DFT results

At the HSE06 hybrid DFT level, monoclinic AcLaS4 (010) (space group Cm) (12.9 Å film) shows a calculated smallest direct gap of 2.944 eV. According to HSE12s+SOC, monoclinic In5Ga3Te2Se6 (space group Cm) has a calculated smallest direct gap of 1.244 eV.